Computed values

## tetragonal Ti$_3$GaC (space group P4/mbm)
r²SCAN results
computed band gap: 0.0 eV

## orthorhombic TlAgSeS (space group I2$_1$2$_1$2$_1$)
HSE06 results
computed band gap: 0.2 eV

## triclinic Er$_2$Zn(SO$_4$)$_2$(TeO$_3$)$_2$ (space group P$\bar{1}$)
HSE06 results
remark: 4f levels left out
computed band gap: 5.8 eV

## Pb3Cd2O8 (space group C2/m)
r²SCAN results
computed band gap: 0.5 eV

## monoclinic NaTlCuBr$_3$ (space group P2$_1$/m)
HSE06 results
computed band gap: 3.5 eV

## tetragonal La$_2$Au$_3$Zn$_4$Sn (space group P$\bar{4}$m2)
r²SCAN results
computed band gap: 0.0 eV

## triclinic Li$_3$WO$_4$ (space group P$\bar{1}$)
HSE06 results
computed band gap: 2.0 eV

## orthorhombic NiIr$_2$ (space group Pnma)
HSE06 results
computed band gap: 0.0 eV

## Ba3Hf2O5S2 (space group I4/mmm)
r²SCAN results
computed band gap: 3.0 eV

## triclinic (Br$_3$)(AsF$_6$) (space group P$\bar{1}$)
HSE06 results
computed band gap: 3.0 eV

## trigonal Na$_2$NiTeO$_6$ (space group P$\bar{3}$1c)
HSE06 results
computed band gap: 3.3 eV

## tetragonal Y$_5$Ir$_4$Sn (space group P4/mmm)
r²SCAN results
computed band gap: 0.0 eV

## monoclinic BiCd$_4$O(BO$_3$)$_3$ (space group Cm)
HSE06 results
computed band gap: 3.5 eV

## monoclinic C$_6$H$_2$KN$_3$O$_7$ (space group P2$_1$/m)
HSE06 results
computed band gap: 2.7 eV

## Li3Mg2NpO6 (space group C2/m)
r²SCAN results
computed band gap: 1.1 eV

## hexagonal Ag$_3$ScF$_6$ (space group P6$_3$22)
HSE06 results
computed band gap: 3.6 eV

## tetragonal yttrium oxyselenide (space group I4/mmm)
HSE06 results
computed band gap: 3.0 eV

## triclinic C$_6$H$_{26}$As$_2$Mn$_3$N$_8$S$_6$ (space group P$\bar{1}$)
HSE06 results
computed band gap: 3.0 eV

## trigonal K$_3$Li$_2$PdF$_9$ (space group P$\bar{3}$m1)
HSE06 results
computed band gap: 3.4 eV

## monoclinic hafnium selenite (space group P2$_1$/c)
HSE06 results
computed band gap: 5.7 eV

## tetragonal Fr$_3$RbTe$_2$ (space group P$\bar{4}$m2)
HSE06 results
computed band gap: 2.1 eV

## monoclinic Rb$_2$Ag$_2$SrI$_6$ (space group C2/m)
r²SCAN+rVV10 results
computed band gap: 2.8 eV

## hexagonal ordered WSe$_{0.5}$S$_{1.5}$ (space group P$\bar{6}$m2)
GW (G0W0@r²SCAN) results
computed band gap: 1.5 eV

## Cs3AgHg2F9 (space group P-3m1)
HSE06 results
computed band gap: 0.0 eV